Computed values

Within AM05, the (110) surface of TiAuAl (I4mm) (8.3 Å film) is found to have a work function of 4.06 eV. The (100) surface of tetragonal As5GaIn4 (I-4) (4.7 Å film) was studied in MS0, where its work function equals 4.36 eV.